Calculated properties

When the aqueous cleavage of the Si-O bond of Si(CH2OH)(OH)2-OSiH3 (a cluster model of a low-k film or a silane's monolayer) by HF2⁻ (3 further explicit waters, etchant at 1 mol/L, associative path) is calculated with ωB97M-V/SMD//B3LYP-D4 (remark: this method missed its lab check), the ΔG‡(25 °C, largest rise from reactants or any earlier minimum) is 41.1 kJ mol⁻¹, the log10(k$_{Eyring}$/s⁻¹) per bond at 25 °C with 1 mol/L etchant is 5.6 and the decimal logarithm of the second-order Eyring rate coefficient per bond in dm³ mol⁻¹ s⁻¹ at 25 °C and infinite dilution is 5.6.

When the wet-etch reaction in which aqueous F⁻ breaks the Si-Si bond of silicon modeled as a Si(SiH$_{3}$)F$_{2}$-SiH$_{3}$ cluster (4 further explicit waters, etchant at 1 mol/L, associative path) is calculated with LC-ωPBE-D3(BJ)/SMD//B3LYP-D4 (remark: this method missed its lab check), the ΔG‡(25 °C, largest rise from reactants or any earlier minimum) is 76.0 kJ mol⁻¹ and the log10(k$_{Eyring}$/s⁻¹) per bond at 25 °C with 1 mol/L etchant is -0.5.

When the aqueous cleavage of the Si-O bond of SiF3-OTi(OH)3 (a cluster model of a silicate of Ti) by water (3 further explicit waters, in pure water, associative path) is calculated with ωB97M-V/C-PCM//B3LYP-D4 (remark: this method missed its lab check; the vibrations don't confirm a saddle; the metal has fewer neighbors than in many solids, so may react far more easily than its film; the metal may hold too few waters; forms with a further bridge, which can be much lower, were left out), the ΔG‡(25 °C, largest rise from reactants or any earlier minimum) is 51.7 kJ mol⁻¹ and the base-10 logarithm of the per-bond Eyring rate (s⁻¹) in neat water at 25 °C is 3.7.

When Ge-Si bond oxidation in an aqueous medium with ClO⁻ as the oxidant (SiGe represented by a GeH(SiH$_{3}$)(OH)-SiH$_{3}$ cluster) (3 further explicit waters, etchant at 1 mol/L, an alternative to the lowest path found, one-step oxidation) is calculated with LC-ωPBE-D3(BJ)/SMD//B3LYP-D4 (remark: this method missed its lab check; only the oxidant's O transfer was searched, and its Cl transfer may be much faster; ωB97M-V's barriers for Ge and SiGe are far above those from measured etch rates), the ΔG‡(25 °C, largest rise from reactants or any earlier minimum) is 73.2 kJ mol⁻¹.

We ran LC-ωPBE-D3(BJ)/SMD//B3LYP-D4 on the aqueous oxidation of the Cd-Te bond of Cd(OH)(H2O)2-TeH (a cluster model of CdTe) by H2O2 (3 further explicit waters, etchant at 1 mol/L, an alternative to the lowest path found, multistep oxidation) (remark: this method missed its lab check; the metal has fewer neighbors than in many solids, so may react far more easily than its film; the metal may hold too few waters; ωB97M-V's barriers on metals are below measured ones) and found that its ΔG‡(25 °C, largest rise from reactants or any earlier minimum) is 129.2 kJ mol⁻¹.

We ran ωB97M-V/C-PCM//B3LYP-D4 on aqueous Si-O scission with the H$_{3}$PO$_{4}$/H$_{3}$O⁺ pair as the etchant (Si(OSiH$_{3}$)(OH)$_{2}$-OSiH$_{3}$ cluster for SiO$_{2}$) (3 further explicit waters, etchant at 1 mol/L, its parts already together, an alternative to the lowest path found, associative path) (remark: this method missed its lab check) and found that its ΔG‡(25 °C, largest rise from reactants or any earlier minimum) is 85.6 kJ mol⁻¹.

We ran ωB97M-V/SMD//B3LYP-D4 on the aqueous cleavage of the Si-O bond of Si(CH3)2-O in the ring Si(CH3)2O(SiH2O)3 (a cluster model of a low-k organosilicate) by acid hydrolysis with H3O⁺ (3 further explicit waters, etchant at 1 mol/L, an alternative to the lowest path found, direct path with no adduct) (remark: this method missed its lab check; probably too high, as the hydronium must stay beside the bond) and found that its ΔG‡(25 °C, largest rise from reactants or any earlier minimum) is 102.7 kJ mol⁻¹.

We ran ωB97M-V/SMD//B3LYP-D4 on the aqueous oxidation of the Ge-Si bond of GeH2-Si on an edge of a ten-atom cage cut from silicon and capped with H, as on a (100) face, with Si elsewhere (a cluster model of SiGe) by H2O2 (3 further explicit waters, etchant at 1 mol/L, multistep oxidation) (remark: this method missed its lab check; ωB97M-V's barriers for Ge and SiGe are far above those from measured etch rates) and found that its ΔG‡(25 °C, largest rise from reactants or any earlier minimum) is 132.6 kJ mol⁻¹, its log10(k$_{Eyring}$/s⁻¹) per bond at 25 °C with 1 mol/L etchant is -10.4 and its decimal logarithm of the second-order Eyring rate coefficient per bond in dm³ mol⁻¹ s⁻¹ at 25 °C and infinite dilution is -10.4.

When the oxidation of the Ge–H bond in GeH$_{3}$-H by ClO⁻ in water (3 further explicit waters, etchant at 1 mol/L, one-step oxidation) is calculated with DLPNO-CCSD(T)/CBS//B3LYP-D4 plus ωB97M-V/SMD solvation (remark: this method missed its lab check; B3LYP-D4 and ωB97M-V disagree, so the saddle may be misplaced; only the oxidant's O transfer was searched, and its Cl transfer may be much faster; ωB97M-V's barriers for Ge and SiGe are far above those from measured etch rates), the ΔG‡(25 °C, largest rise from reactants or any earlier minimum) is 124.3 kJ mol⁻¹ and the log10(k$_{Eyring}$/s⁻¹) per bond at 25 °C with 1 mol/L etchant is -9.0.

When the aqueous cleavage of the Ti-N bond of Ti(OOH)(OH)2-NHTi(OH)3 (a cluster model of titanium nitride in peroxide) by HO2⁻ (keeping its O-O bond) (3 further explicit waters, etchant at 1 mol/L, an alternative to the lowest path found, a path on which the metal first binds the new group) is calculated with LC-ωPBE-D3(BJ)/SMD//B3LYP-D4 (remark: this method missed its lab check; the metal has fewer neighbors than in many solids, so may react far more easily than its film; the metal may hold too few waters; ωB97M-V's barriers on metals are below measured ones; forms with a further bridge, which can be much lower, were left out), the ΔG‡(25 °C, largest rise from reactants or any earlier minimum) is 47.3 kJ mol⁻¹.

We ran LC-ωPBE-D3(BJ)/SMD//B3LYP-D4 on the aqueous cleavage of the Ge-O bond of Ge(OH)3-OSiH3 (a cluster model of SiGe's oxide) by HF (4 further explicit waters, etchant at 1 mol/L, associative path) (remark: this method missed its lab check) and found that its ΔG‡(25 °C, largest rise from reactants or any earlier minimum) is 44.4 kJ mol⁻¹ and its log10(k$_{Eyring}$/s⁻¹) per bond at 25 °C with 1 mol/L etchant is 5.0.

When the aqueous cleavage of the Si-O bond of Si(OH)3-OAs(OH)2 (a cluster model of arsenic-doped oxide) by two HF (3 further explicit waters, etchant at 1 mol/L, its parts already together, associative path) is calculated with ωB97M-V/SMD//B3LYP-D4 (remark: this method missed its lab check), the ΔG‡(25 °C, largest rise from reactants or any earlier minimum) is 54.6 kJ mol⁻¹ and the log10 k (Eyring, per bond, k in s⁻¹, 25 °C, 1 M preassociated etchant) is 3.2.

We ran LC-ωPBE-D3(BJ)/SMD//B3LYP-D4 on Si–N bond cleavage in Si(CH$_{3}$)(NH$_{2}$)$_{2}$-NHSiH$_{3}$ (SiCN cluster model) by OH⁻ and N(CH$_{3}$)$_{4}$⁺ in aqueous solution (3 further explicit waters, etchant at 1 mol/L, its parts already together, an alternative to the lowest path found, associative path) (remark: this method missed its lab check; ωB97M-V's Si-N barriers are far below those from measured etch rates) and found that its ΔG‡(25 °C, largest rise from reactants or any earlier minimum) is 85.8 kJ mol⁻¹.

We ran ωB97M-V/SMD//B3LYP-D4 on the cleavage of the Si-N bond of Si(NHSiH$_{3}$)$_{2}$F-NHSiH$_{3}$, a silicon nitride model cluster, by H₂O with acetic acid assistance in water (3 further explicit waters, etchant at 1 mol/L, an alternative to the lowest path found, associative path) (remark: this method missed its lab check; ωB97M-V's Si-N barriers are far below those from measured etch rates) and found that its ΔG‡(25 °C, largest rise from reactants or any earlier minimum) is 53.1 kJ mol⁻¹.

When the breaking of the Si-N bond of Si(OSiH$_{3}$)(NH$_{2}$)$_{2}$-NHSiH$_{3}$ by HF together with H$_{3}$PO$_{4}$ in water (silicon oxynitride cluster model) (3 further explicit waters, etchant at 1 mol/L, its parts already together, an alternative to the lowest path found, associative path) is calculated with LC-ωPBE-D3(BJ)/SMD//B3LYP-D4 (remark: this method missed its lab check; ωB97M-V's Si-N barriers are far below those from measured etch rates), the ΔG‡(25 °C, largest rise from reactants or any earlier minimum) is 49.7 kJ mol⁻¹.

When the aqueous cleavage of the B-O bond of B(OH)2-OSi(OH)3 (a cluster model of borosilicate glass) by HF (1 further explicit water, etchant at 1 mol/L, an alternative to the lowest path found, associative path) is calculated with ωB97M-V/C-PCM//B3LYP-D4 (remark: this method missed its lab check), the ΔG‡(25 °C, largest rise from reactants or any earlier minimum) is 79.3 kJ mol⁻¹.

We ran ωB97M-V/C-PCM//B3LYP-D4 on the aqueous cleavage of the Al-N bond of Al(OH)2(H2O)-NH2 (a cluster model of AlN) by H3PO4 (3 further explicit waters, etchant at 1 mol/L, a path on which the metal first binds the new group) (remark: this method missed its lab check; the metal has fewer neighbors than in many solids, so may react far more easily than its film; the metal may hold too few waters; ωB97M-V's barriers on metals are below measured ones) and found that its ΔG‡(25 °C, largest rise from reactants or any earlier minimum) is 28.7 kJ mol⁻¹ and its log10(k$_{Eyring}$/s⁻¹) per bond at 25 °C with 1 mol/L etchant is 7.8.

When the aqueous cleavage of the Ge-Si bond of Ge(SiH3)3-SiH3 (a cluster model of SiGe) by water (helped by H3PO4) (3 further explicit waters, etchant at 1 mol/L, direct path with no adduct) is calculated with ωB97M-V/C-PCM//B3LYP-D4 (remark: this method missed its lab check; ωB97M-V's barriers for Ge and SiGe are far above those from measured etch rates), the ΔG‡(25 °C, largest rise from reactants or any earlier minimum) is 205.1 kJ mol⁻¹ and the log10(k$_{Eyring}$/s⁻¹) per bond at 25 °C with 1 mol/L etchant is -23.1.

We ran LC-ωPBE-D3(BJ)/SMD//B3LYP-D4 on the aqueous cleavage of the Ti-O bond of TiF3-OTi(OH)3 (a cluster model of TiO2) by HF (3 further explicit waters, etchant at 1 mol/L, a path on which the metal first binds the new group) (remark: this method missed its lab check; the metal has fewer neighbors than in many solids, so may react far more easily than its film; the metal may hold too few waters; ωB97M-V's barriers on metals are below measured ones; forms with a further bridge, which can be much lower, were left out) and found that its ΔG‡(25 °C, largest rise from reactants or any earlier minimum) is 50.3 kJ mol⁻¹ and its log10(k$_{Eyring}$/s⁻¹) per bond at 25 °C with 1 mol/L etchant is 4.0.

We ran PBE0-D3(BJ)/SMD//B3LYP-D4 on the aqueous cleavage of the Ga-N bond of GaCl2(H2O)-NHGa(OH)2(H2O) (a cluster model of GaN) by HF (3 further explicit waters, etchant at 1 mol/L, a path on which the metal first binds the new group) (remark: this method missed its lab check; the metal has fewer neighbors than in many solids, so may react far more easily than its film; the metal may hold too few waters; ωB97M-V's barriers on metals are below measured ones; forms with a further bridge, which can be much lower, were left out) and found that its ΔG‡(25 °C, largest rise from reactants or any earlier minimum) is 64.2 kJ mol⁻¹ and its log10(k$_{Eyring}$/s⁻¹) per bond at 25 °C with 1 mol/L etchant is 1.5.

When aqueous OH⁻ cleavage of the Si-Sb bond of the Si(OH)$_{3}$-SbH$_{2}$ cluster, a model of antimony-doped silicon (3 further explicit waters, etchant at 1 mol/L, associative path) is calculated with PBE0-D3(BJ)/SMD//B3LYP-D4 (remark: this method missed its lab check), the ΔG‡(25 °C, largest rise from reactants or any earlier minimum) is 57.8 kJ mol⁻¹ and the log10(k$_{Eyring}$/s⁻¹) per bond at 25 °C with 1 mol/L etchant is 2.7.

When the Si-C bond scission of SiF$_{3}$-C$_{2}$H$_{5}$ by water in aqueous solution (cluster model of an as-made or plasma-exposed low-k film) (3 further explicit waters, in pure water, associative path) is calculated with ωB97M-V/C-PCM//B3LYP-D4 (remark: this method missed its lab check), the ΔG‡(25 °C, largest rise from reactants or any earlier minimum) is 156.5 kJ mol⁻¹ and the base-10 logarithm of the per-bond Eyring rate (s⁻¹) in neat water at 25 °C is -14.6.

When the cleavage of the Si–O bond by aqueous HF$_{2}$⁻ in the SiF$_{3}$-OSiH$_{3}$ cluster model of SiO$_{2}$ (2 further explicit waters, etchant at 1 mol/L, an alternative to the lowest path found, associative path) is calculated with PBE0-D3(BJ)/SMD//B3LYP-D4 (remark: this method missed its lab check; rough, as a constrained structure stands in for a saddle), the ΔG‡(25 °C, largest rise from reactants or any earlier minimum) is 32.9 kJ mol⁻¹.

We ran PBE0-D3(BJ)/SMD//B3LYP-D4 on the SiH(SiH$_{3}$)$_{2}$-H cluster (silicon model) with its Si-H bond oxidized by H$_{2}$O$_{2}$ and HF in aqueous solution (3 further explicit waters, etchant at 1 mol/L, its parts already together, one-step oxidation) (remark: this method missed its lab check) and found that its ΔG‡(25 °C, largest rise from reactants or any earlier minimum) is 130.7 kJ mol⁻¹ and its log10 k (Eyring, per bond, k in s⁻¹, 25 °C, 1 M preassociated etchant) is -10.1.